Calculated properties

Task: estimate the PBEsol ΔSCF on HSE06 geometries result for a Si atom (bonded to 2 Si at 2.34 to 2.42 Å and 1 Ge at 2.42 Å; 2.0 Å from the defect's centre; 6.4 Å into the Si0.5Ge0.5 from the interface) at a Si vacancy (charge -2; 7.7 Å into the Si0.5Ge0.5 from the interface) in a stack of pseudomorphic Si0.5Ge0.5 on Si(001) (remark: atoms' shifts narrowly missed their lab check; one small model of the interface; not converged with the cell's size; the frozen core made Si's shifts 12% too large in test molecules).
Answer: Si 2p XPS chemical shift relative to the average binding energy inside defect-free Si0.5Ge0.5 -0.82 eV, ΔE_init(Si 2p) relative to the mean binding energy inside defect-free Si0.5Ge0.5 -0.45 eV and screening part of ΔBE(Si 2p) vs. avg. BE inside defect-free Si0.5Ge0.5 -0.37 eV

Task: estimate the ωB97X-D3(BJ) result for an intermediate of the gas-phase ligand exchange Ti(CH3)CpCl2 + Al(CH3)3 → Ti(CH3)2CpCl + Al(CH3)2Cl (in the singlet state, with the new bonds and those yet to be cleaved).
Answer: d(Al–Cl) for the bond formed by the reaction 2.27 Å and bond order (Mayer) of the Al–Cl bond formed on going from reactants to products 0.56